gaseous B2(OH)4, name: tetrahydroxydiboron by G0W0@ωB97X-D3(BJ)//ωB97X-D3(BJ) (remark: not checked against measurements) => EB of occupied level 11 (numbered from the HOMO, degenerate levels grouped) 31.7 eV, EB of occupied level 12 (numbered from the HOMO, degenerate levels grouped) 32.6 eV